We ran r²SCAN+rVV10 on the reaction Si-H* + HfCl4 → Si-HfCl3* + HCl (ligand exchange on a hydrogen-ended surface) on H-saturated Si(100)-(2×1) dimer surface, one H per dimer atom (1.18 nm² cell) (remark: not checked against measurements) and found that its adsorption energy before reaction (negative if bound) is -0.46 eV, its reaction energy after desorption of the gaseous product, relative to the separated reactants is 1.43 eV, its energy of reaction from isolated reactants to adsorbed products, before any product desorbs is 1.03 eV and its energy needed to release the adsorbed product into the gas phase is 0.40 eV.